first transition state in the aqueous cleavage of the Ti-O bond of Ti(OH)3-OTi(OH)3 (a cluster model of TiO2) by two HF, 3 further explicit waters, etchant at 1 mol/L, its parts already together, a path on which the metal first binds the new group; at this point: Ti-F forms / B3LYP-D4/C-PCM / magnitude of the imaginary wavenumber: 104 cm⁻¹ / angle between the incoming and leaving groups at the reaction center: 82 °
amorphous mixed oxide of indium, gallium and zinc in the atomic proportions 3:2:1, Ga atom (bonded to 5 O; 3.13 Å from the defect) at interstitial H (charge -1; as H on metal; nearest metals In at 1.8 Å, In at 1.9 Å, Ga at 2.9 Å, Ga at 3.0 Å and Ga at 3.1 Å) / DFT-r2SCAN (remark: not checked against measurements; a learned potential made the glass; usually not the lowest form at this charge; includes a lasting rearrangement of the glass; without the cell's charged background, about 0.2 eV higher per unit of positive charge; with the core hole its sign may differ) / initial-state Ga 1s core-level binding energy shift relative to the Ga average in the defect-free film: -0.14 eV / ΔE<sub>B</sub>(Ga 1s, initial state) with respect to the same site in the defect-free cell: -0.34 eV
fluorine-terminated m-HfO<sub>2</sub>(001) with a bridging F density of 7.6 nm⁻², surface Hf atom (bonded to 4 O, 2 F and H, and to C of the adsorbate; 1.0 Å below the adsorbate-free surface's top heavy atom) beside intact adsorbed ZnEt2, coverage 0.95 × 10¹⁴ cm⁻² / HSE06 ΔSCF on r²SCAN+rVV10 geometries (remark: its lab check passed, but had no case like this; one of several forms of this termination; the surface is metastable, as it has a lower form; less sure for a transition metal in a compound) / Hf 4f7/2 chemical shift referenced to the substrate's own Hf 4f7/2 line: 0.21 eV
TiAlN<sub>2</sub> [I4<sub>1</sub>/amd], argon trapped by the titanium vacancy, Ar next to 6 N, 7 Ti and 5 Al, with one Al shifted from its own site onto an Ti site / DFT-r2SCAN / Ar vibrational energy ħω (lowest of three modes, frozen host lattice): 38 meV / energy quantum of the second-highest of the three localised argon vibrations with the host held fixed: 39 meV / energy of the highest of the three local vibrational modes of Ar in a frozen host lattice: 43 meV